When an F atom (bonded to Ir of the surface; one of 2 alike) of reacted SF4 (split into F2OS (with O from the slab, on Ir) and 2 × F (on Ir)) on Ir(111) surface with a 1/4 ML (2×2) oxygen overlayer in fcc hollow sites (areal coverage of 0.98 per square nanometer) is calculated with r2SCAN+rVV10 (remark: other products may be lower), the adsorbate–surface F–Ir bond length is 1.95 angstrom and the height relative to the topmost heavy atom of the surface before adsorption is 0.7 angstrom.